First-principles data

a-InGaZnO4 (cooling rate 270 K/ps), O atom (neighbours Ga at 1.84 Å (which has 4 O), Zn at 1.96 Å (4 O), In at 2.15 Å (4 O); 2.68 Å from the defect) at an O vacancy (charge +1; the missing O was bonded to 2 In and 1 Ga; nearest metals In at 1.1 Å, In at 2.4 Å, Ga at 2.9 Å, Ga at 3.3 Å and Zn at 3.7 Å); HSE06 on r2SCAN geometries (remark: a learned potential made the glass; the structure isn't a minimum in HSE06; this form is never the stable one in HSE06); s-channel spin population in the atom's projector augmented-wave sphere 0.009 electrons; p component of the local spin magnetization in the PAW sphere 0.063 electrons